[RPBE] single Sb adatom at a close-packed step on the Pt(100) surface (remark: not checked against measurements): adsorption energy at the base of the step, with respect to an isolated atom (negative means binding) = -4.709 eV
[r²SCAN+rVV10] single Mg adatom at an A step (with a square microfacet) of Re(0001) (remark: this method missed its lab check on metal adatoms): adsorption energy at the base of the step, with respect to an isolated atom (negative means binding) = -3.012 eV